First-principles data

We ran hybrid DFT (HSE06) on zinc-blende GaAs in No. 216 (+4.5% shear deformation between [001] and [110]) and found that its mean nearest-neighbor separation is 2.437 Å, its smallest first-neighbour distance of arsenic is 2.437 Å and its distance from As to its farthest first-shell neighbor is 2.487 Å.